r²SCAN run on (10-10)-oriented 180° wall in LiTaO3 (R3c), the X wall, at -2% biaxial strain across the polar axis finished: domain wall thickness 2ξ from a hyperbolic tangent fit = 1.9 angstrom